DFT results

With r2SCAN, we obtain for Sb incorporated on the S sublattice (site 2 of 3) in Cu3PS4 (copper thiophosphate) in Pmn21 (Sb doping level: 12.5%) an a-axis lattice constant of 7.193 Å, a unit cell dimension b of 6.442 Å, a cell length c of 6.203 Å, a ⟨d⟩ from the doped site to its 4 NNs of 2.500 Å and a relative change in mean atomic volume of 4.794 %.
Calculations on the (11-20) CaCuSb surface in P63/mmc (4.4 Å thick film) with PBEsol yield an EA of 3.2 eV.